N on Si's site with added H near the interface of SiO2 on Si0.75Ge0.25(001) strained to Si (2.4 Å into the Si0.75Ge0.25 from interface 1) was studied in TASK (remark: one site in one model; shallow levels aren't counted; includes a wider rearrangement of the stack), where its stable charge with the Fermi level at the VBM of Si0.75Ge0.25 equals 0.00 e and its stable charge with the Fermi level at the CBM of Si0.75Ge0.25 equals -1 e.